Computed values

GGA-PBEsol predicts that PaAl3 [P63/mmc] has an incompressibility of 103 GPa.

GGA-PBEsol predicts that ScTi3V4W4B8C4 [Amm2] has an incompressibility of 289 GPa.

r²SCAN gives Cu$_2$Mg$_{11}$S$_{12}$ [P$\bar{3}$m1, no. 164] an incompressibility of 81 GPa.

r²SCAN gives W3ReC4 [P-6m2] an incompressibility of 414 GPa.

r²SCAN predicts that In$_3$Sn$_4$O$_{12}$ [R3, no. 146] has an incompressibility of 179 GPa.

GGA-PBEsol predicts that Cr$_5$B$_6$ [Cmmm, no. 65] has an incompressibility of 320 GPa.

r²SCAN predicts that Na$_5$Mg$_6$Zn$_4$Al$_5$S$_{20}$ [I$\bar{4}$, no. 82] has an incompressibility of 56 GPa.

r²SCAN predicts that YNi$_2$Si$_2$ [P4/nmm, no. 129] has an incompressibility of 150 GPa.